{"compound": "CrZrO₃", "space_group": "Pnma", "method": "PBE", "remark": "not the ground state", "largest spin moment on one atom [μB]": 3.916}
{"compound": "Sr2TiMnO6", "space_group": "P4/mmm", "system": "+1% uniaxial strain along [100]", "method": "LDA", "remark": "not the ground state", "largest spin moment on one atom [μB]": 2.508, "energy relative to the unstrained cell [meV/atom]": 0.940, "uniaxial stress, positive in tension [GPa]": 2.998}